First-principles data

supported Sb_3 cluster on bare InP(110), lowest total energy among the structures sampled, no cluster-surface reaction; DFT (PBEsol) (remark: the same calculation in r2SCAN+rVV10 missed its lab check); binding energy per atom against isolated adatoms (positive if bound): 0.56 eV; energy to detach one atom as an isolated adatom: 0.86 eV; binding energy per atom against free atoms (positive if bound): 2.81 eV